First-principles data

Q: What does PBEsol ΔSCF on r2SCAN+rVV10 geometries give for a C atom (in C10H14InO4; bonded to H and 2 C; one of 2 alike) of the adsorbed product of the step O-H* + In(acac)3 → O-In(acac)2* + Hacac on hydroxylated (0001) surface of wurtzite ZnO with 5.6 bridging OH groups per nm² (coverage 0.92 per nm²) (remark: its lab check passed, but had no case like this; the slab has an unscreened polarization field; the slab's own field lowers the top's lines by roughly 0.2 eV against the substrate's; the product may have lower forms)?
A: The C 1s binding energy (referenced to the vacuum level of the adsorbate-free surface, calibrated to one measured line) is 287.95 eV.